First-principles data

[r²SCAN] FeTaF6 (Fm-3m, #225), uniaxial ε_[001] = +2%, ε_⊥ = 0: average nearest-neighbour interatomic distance = 1.971 angstrom, shortest Ta–X distance (X in the first shell) = 1.951 angstrom, longest Ta–X distance (X = first-shell neighbor) = 1.967 angstrom
[r²SCAN] BiInS3 (P21/m, #11), (010) biaxial strain, ε_∥ = +1.6%, ε_⊥ = 0: average nearest-neighbour interatomic distance = 2.652 angstrom, shortest In–X distance (X in the first shell) = 2.621 angstrom, longest In–X distance (X = first-shell neighbor) = 2.705 angstrom
[r²SCAN] zinc blende magnesium selenide (F-43m, #216), (111) biaxial strain, ε_∥ = +2.25%, ε_⊥ = 0: average nearest-neighbour interatomic distance = 2.598 angstrom, shortest Mg–X distance (X in the first shell) = 2.598 angstrom, longest Mg–X distance (X = first-shell neighbor) = 2.615 angstrom
[r2SCAN+D3(BJ)] Se4O9 (R-3, #148), (0001) biaxial strain, ε_∥ = -3%, ε_⊥ = 0: average nearest-neighbour interatomic distance = 1.732 angstrom, shortest Se–X distance (X in the first shell) = 1.696 angstrom, longest Se–X distance (X = first-shell neighbor) = 1.863 angstrom
[r²SCAN] MoPt2Au (P4/mmm, #123), in the MoPt2Cu lattice: average nearest-neighbour interatomic distance = 2.673 angstrom, avg. NN distance at the Au site (12 neighbors) = 2.766 angstrom
[r²SCAN] KNbO3 (potassium niobate) (Amm2, #38), sheared by +1.12% between the [001] and [100] axes: average nearest-neighbour interatomic distance = 2.062 angstrom, shortest Nb–X distance (X in the first shell) = 1.874 angstrom, longest Nb–X distance (X = first-shell neighbor) = 2.186 angstrom
[PBEsol] CuSn2Sb (R-3m, #166), in the AuSn2Sb lattice: average nearest-neighbour interatomic distance = 2.849 angstrom, avg. NN distance at the Cu site (6 neighbors) = 2.757 angstrom
[HSE06+D3] GaS (R-3m), +1.5% shear strain between [11-20] and [0001]: average nearest-neighbour interatomic distance = 2.329 angstrom, shortest S–X distance (X in the first shell) = 2.329 angstrom, longest S–X distance (X = first-shell neighbor) = 2.330 angstrom